Simulation summary

With HSE06, we obtain for YGa (space group No. 63) a density of states N(E) averaged over approximately EF ± 0.2 eV of 0.584 states/eV per atom.